According to PET-OMat-S (machine-learned potential), Co$_3$FeB$_4$ (Pm) has an isotropic shear modulus μ (Hill approximation) of 144.9 GPa and a polycrystalline Young's modulus (Hill) of 372.9 GPa.
According to PET-OMAD-S (machine-learned potential), Al$_2$NP (R3m) (uniaxial strain ε = +0.5% along [1$\bar{1}$00]) has a wavenumber of the lowest-lying optical phonon at the Brillouin zone centre (negative if imaginary) of 156.6 1/cm.